Simulation summary

Calculations on rhombohedral RbLuSe2(10-11) on a tetragonal CuGaSe2(110) substrate with r2SCAN+rVV10 with HSE06 band edges yield a valence offset (film less substrate) of 0.580 eV and a conduction offset (film less substrate) of 1.87 eV. Calculations on hexagonal Er2OsAl3 (space group P6_3/mmc) with DFT-r2SCAN (remark: 4f moments left out) yield a net magnetic moment of 0.00 μB per atom. With r2SCAN+rVV10 with HSE06 band edges, we obtain for monoclinic Ga2Se3(010) on a cubic BaO(100) substrate a valence offset (film less substrate) of 0.816 eV and a conduction offset (film less substrate) of -0.355 eV. With r2SCAN+rVV10, we obtain for cubic Si(111) grown on hexagonal K3P(10-10) a work of separation of 1.18 J/m², a shortest distance across of 2.27 Å and an interface dipole of 2.93 eV.